First-principles data

r2SCAN gives Ag10In2Sr [Fmmm] a zz component of the In electric-field-gradient tensor in its principal axis system of -4.28 ×10²¹ V/m², an EFG asymmetry (In) of 0.64, an In quadrupolar coupling magnitude of 80.0 MHz and a max. NQR freq. (In) of 12.9 MHz.
r2SCAN gives As6BaO24Zr4 [R-3] a zz component of the Ba electric-field-gradient tensor in its principal axis system of -23.2 ×10²¹ V/m², an EFG asymmetry (Ba) of 0.00, a Ba quadrupolar coupling magnitude of 132 MHz, a max. NQR freq. (Ba) of 66.1 MHz, a zz component of the As electric-field-gradient tensor in its principal axis system of 1.72 ×10²¹ V/m² and an EFG asymmetry (As) of 0.53.
r2SCAN gives Ag2La3Mg [P4/mmm] a zz component of the Mg electric-field-gradient tensor in its principal axis system of 0.34 ×10²¹ V/m², an EFG asymmetry (Mg) of 0.00, a Mg quadrupolar coupling magnitude of 1.65 MHz, a max. NQR freq. (Mg) of 0.495 MHz, a zz component of the Ag electric-field-gradient tensor in its principal axis system of -1.46 ×10²¹ V/m² and an EFG asymmetry (Ag) of 0.00.
r2SCAN predicts that AuCuLa4 [Pnma] has a zz component of the Cu electric-field-gradient tensor in its principal axis system of -4.07 ×10²¹ V/m², an EFG asymmetry (Cu) of 0.05, a Cu quadrupolar coupling magnitude of 21.6 MHz and a max. NQR freq. (Cu) of 10.8 MHz.
r2SCAN gives Y2ZnSi2 [P4/mbm] a zz component of the Si electric-field-gradient tensor in its principal axis system of -3.76 ×10²¹ V/m² and an EFG asymmetry (Si) of 0.14.
r2SCAN gives CuGa3Ge2Y3 [P-62m] a zz component of the Y electric-field-gradient tensor in its principal axis system of 2.69 ×10²¹ V/m², an EFG asymmetry (Y) of 0.50, a zz component of the Cu electric-field-gradient tensor in its principal axis system of -2.27 ×10²¹ V/m², an EFG asymmetry (Cu) of 0.00, a Cu quadrupolar coupling magnitude of 12.1 MHz and a max. NQR freq. (Cu) of 6.03 MHz.
r²SCAN+rVV10 gives In2TeSe2 [I41md] a zz component of the Se electric-field-gradient tensor in its principal axis system of -6.99 ×10²¹ V/m² and an EFG asymmetry (Se) of 0.40.
r²SCAN+rVV10 predicts that Cl6GdNa3 [R3] has a zz component of the Gd electric-field-gradient tensor in its principal axis system of 0.65 ×10²¹ V/m², an EFG asymmetry (Gd) of 0.00, a Gd quadrupolar coupling magnitude of 20.1 MHz and a max. NQR freq. (Gd) of 10.0 MHz.
r2SCAN predicts that Ca2LaMg9 [R-3m] has a zz component of the Ca electric-field-gradient tensor in its principal axis system of -0.26 ×10²¹ V/m², an EFG asymmetry (Ca) of 0.00, a Ca quadrupolar coupling magnitude of 0.257 MHz, a max. NQR freq. (Ca) of 0.055 MHz, a zz component of the La electric-field-gradient tensor in its principal axis system of -1.53 ×10²¹ V/m² and an EFG asymmetry (La) of 0.00.
r2SCAN predicts that Ga5MgPd [P4/mmm] has a zz component of the Mg electric-field-gradient tensor in its principal axis system of -0.30 ×10²¹ V/m², an EFG asymmetry (Mg) of 0.00, a Mg quadrupolar coupling magnitude of 1.45 MHz and a max. NQR freq. (Mg) of 0.435 MHz.
r²SCAN+rVV10 predicts that Cl6KPbY [P-31c] has a zz component of the Y electric-field-gradient tensor in its principal axis system of 0.78 ×10²¹ V/m², an EFG asymmetry (Y) of 0.00, a zz component of the Cl electric-field-gradient tensor in its principal axis system of -4.69 ×10²¹ V/m², an EFG asymmetry (Cl) of 0.48, a Cl quadrupolar coupling magnitude of 9.26 MHz and a max. NQR freq. (Cl) of 4.81 MHz.
r2SCAN gives Al2TaV [I4/mmm] a zz component of the Ta electric-field-gradient tensor in its principal axis system of 12.7 ×10²¹ V/m², an EFG asymmetry (Ta) of 0.00, a Ta quadrupolar coupling magnitude of 975 MHz, a max. NQR freq. (Ta) of 209 MHz, a zz component of the V electric-field-gradient tensor in its principal axis system of 4.74 ×10²¹ V/m² and an EFG asymmetry (V) of 0.00.